amorphous In-Ga-Zn oxide (In:Ga:Zn = 1:4:1), O atom (bonded to 3 Ga and 1 Zn at 1.87 to 2.12 Å), defect-free, quenched sample 5 by LAK on r2SCAN geometries (remark: such values missed their lab check; a learned potential made the glass) -> ¹⁷O quadrupole coupling constant (C_Q) -2.96 MHz
amorphous InZnO_x (In/Zn = 1/3), O atom (bonded to 4 Zn; to 1 In and 3 Zn without the defect; 3.90 Å from the defect) at interstitial H (charge -1; as a hydroxyl; nearest metals Zn at 2.3 Å, Zn at 2.4 Å, Zn at 2.4 Å, In at 2.7 Å and Zn at 2.8 Å) by r2SCAN (remark: such values missed their lab check; a learned potential made the glass; it may ionize in a larger cell; metals trap two of the electrons, and in HSE06 such forms are almost never as stable as charge +1; includes a lasting rearrangement of the glass) -> ¹⁷O quadrupole coupling constant (C_Q) -1.30 MHz, EFG asymmetry parameter η 0.51
amorphous InZnO_x (In/Zn = 2/1), O atom (bonded to 3 In and 1 Zn; 2.73 Å from the defect) at an O vacancy holding two H (charge +2; as one H on metal and a hydroxyl; the missing O was bonded to 4 In; nearest metals In at 1.9 Å, In at 2.4 Å, In at 2.5 Å, In at 2.9 Å and Zn at 3.5 Å) by r2SCAN (remark: such values missed their lab check; a learned potential made the glass) -> ¹⁷O quadrupole coupling constant (C_Q) -2.02 MHz, EFG asymmetry parameter η 0.59
amorphous In-Ga-Zn oxide (In:Ga:Zn = 2:3:1), O atom (bonded to 3 In and 1 Zn; 2.78 Å from the defect) at interstitial H (charge -1; as H on metal; nearest metals Ga at 1.7 Å, In at 1.9 Å, Ga at 2.8 Å, Ga at 3.0 Å and Ga at 3.0 Å) by HSE06 on r2SCAN geometries (remark: such values missed their lab check; a learned potential made the glass; usually not the lowest form at this charge) -> ¹⁷O quadrupole coupling constant (C_Q) 3.05 MHz
amorphous In-Ga-Zn oxide (In:Ga:Zn = 2:1:2), O atom (bonded to 2 In and 2 Zn at 1.91 to 2.20 Å), defect-free, quenched sample 7 by r2SCAN with semicore states (remark: such values missed their lab check; a learned potential made the glass) -> ¹⁷O quadrupole coupling constant (C_Q) -2.18 MHz
amorphous InZnO_x (In/Zn = 1/2), O atom (bonded to 2 In and 2 Zn; 2.77 Å from the defect) at an O vacancy holding one H (charge +1; as H on metal; the missing O was bonded to 2 In and 2 Zn; nearest metals Zn at 1.9 Å, In at 2.1 Å, In at 2.2 Å, Zn at 2.7 Å and Zn at 3.4 Å) by HSE06 on r2SCAN geometries (remark: such values missed their lab check; a learned potential made the glass; includes a lasting rearrangement of the glass) -> ¹⁷O quadrupole coupling constant (C_Q) 2.75 MHz
amorphous InGaO_x (In/Ga = 1/2), O atom (bonded to 3 Ga; 3.14 Å from the defect) at an O vacancy holding one H (charge -1; as H on metal; the missing O was bonded to 2 In and 2 Ga; nearest metals In at 1.8 Å, Ga at 2.0 Å, In at 2.1 Å, Ga at 2.5 Å and Ga at 3.7 Å) by r2SCAN (remark: such values missed their lab check; a learned potential made the glass; metals trap two of the electrons, and in HSE06 such forms are almost never as stable as charge +1) -> ¹⁷O quadrupole coupling constant (C_Q) 6.44 MHz, EFG asymmetry parameter η 0.08
amorphous In-Ga-Zn oxide (In:Ga:Zn = 3:1:1), O atom (bonded to 3 In; 2.90 Å from the defect) (the lower in coupling of 2 such) at interstitial H (charge -1; as H on metal; nearest metals In at 1.8 Å, In at 2.2 Å, In at 2.8 Å, Ga at 3.6 Å and In at 3.6 Å) by r2SCAN (remark: such values missed their lab check; a learned potential made the glass; the structure isn't a minimum in HSE06; usually not the lowest form at this charge; includes a lasting rearrangement of the glass) -> ¹⁷O quadrupole coupling constant (C_Q) 4.34 MHz, EFG asymmetry parameter η 0.42
amorphous 5:1:6 indium-gallium-zinc oxide, O atom (bonded to 3 In and 1 Zn; 3.69 Å from the defect) at two interstitial H from a split H2 (charge 0; as one H on metal and a hydroxyl; the metals nearest to either H are Zn at 1.7 Å, Zn at 1.8 Å, In at 2.7 Å, Zn at 2.7 Å and Zn at 2.7 Å) by r2SCAN (remark: such values missed their lab check; a learned potential made the glass) -> ¹⁷O quadrupole coupling constant (C_Q) 3.10 MHz, EFG asymmetry parameter η 0.72
amorphous InGaZnO$_4$ cooled from the melt at 270 K/ps, O atom (bonded to 2 In and 2 Zn; 3.50 Å from the defect) at an O vacancy with one H 4.6 Å away (charge +1; as H on metal; the missing O was bonded to 1 In and 3 Zn; the metals nearest to the vacant site are Zn at 1.9 Å, Zn at 2.3 Å, In at 2.6 Å, Zn at 2.9 Å and Ga at 3.2 Å) by LAK on r2SCAN geometries (remark: such values missed their lab check; a learned potential made the glass; includes a lasting rearrangement of the glass) -> ¹⁷O quadrupole coupling constant (C_Q) 4.51 MHz
amorphous InGaO_x (In/Ga = 1/1), O atom (bonded to 3 In; 2.45 Å from the defect) at an O vacancy (charge +2; the missing O was bonded to 3 In and 1 Ga; nearest metals In at 2.4 Å, In at 2.4 Å, Ga at 2.5 Å, In at 2.6 Å and Ga at 3.1 Å) by HSE06 on r2SCAN geometries (remark: such values missed their lab check; a learned potential made the glass; includes a lasting rearrangement of the glass) -> ¹⁷O quadrupole coupling constant (C_Q) 4.30 MHz
amorphous GaZnO_x (Ga/Zn = 2/1), O atom (bonded to 2 Ga and 1 Zn at 1.83 to 2.00 Å), no defects, quench #4 by r2SCAN with semicore states (remark: such values missed their lab check; a learned potential made the glass) -> ¹⁷O quadrupole coupling constant (C_Q) 5.57 MHz
amorphous In-Ga-Zn oxide (In:Ga:Zn = 1:1:4), O atom (bonded to 2 In and 2 Zn; 2.58 Å from the defect) at an O vacancy (charge +2; the missing O was bonded to 1 In, 1 Ga and 2 Zn; nearest metals Zn at 2.6 Å, In at 2.6 Å, Ga at 2.7 Å, Zn at 2.8 Å and Ga at 3.2 Å) by HSE06 on r2SCAN geometries (remark: such values missed their lab check; a learned potential made the glass) -> ¹⁷O quadrupole coupling constant (C_Q) -3.20 MHz
amorphous GaZnO_x (Ga/Zn = 1/5), O atom (bonded to 4 Zn at 1.87 to 2.08 Å), no defects, quench #4 by r2SCAN with semicore states (remark: such values missed their lab check; a learned potential made the glass; the sign means little, as η is near 1) -> ¹⁷O quadrupole coupling constant (C_Q) -2.27 MHz
amorphous GaZnO_x (Ga/Zn = 1/2), O atom (of a hydroxyl; neighbours Ga at 2.02 Å (which has 4 O), Zn at 2.03 Å (4 O), Zn at 2.24 Å (5 O); H at 0.970 Å; 0.97 Å from the defect) at an O vacancy holding two H (charge +2; as one H on metal and a hydroxyl; the missing O was bonded to 1 Ga and 3 Zn; nearest metals Ga at 1.7 Å, Zn at 2.3 Å, Zn at 2.8 Å, Zn at 3.0 Å and Zn at 3.4 Å) by HSE06 on r2SCAN geometries (remark: such values missed their lab check; a learned potential made the glass) -> ¹⁷O quadrupole coupling constant (C_Q) -5.95 MHz, EFG asymmetry parameter η 0.36
amorphous GaZnO_x (Ga/Zn = 1/1), O atom (bonded to 2 Ga and 1 Zn; 3.22 Å from the defect) at interstitial H (charge -1; as a hydroxyl; nearest metals Zn at 2.5 Å, Zn at 2.6 Å, Zn at 3.0 Å, Ga at 3.0 Å and Zn at 3.2 Å) by r2SCAN (remark: such values missed their lab check; a learned potential made the glass; metals trap two of the electrons) -> ¹⁷O quadrupole coupling constant (C_Q) 4.22 MHz, EFG asymmetry parameter η 0.63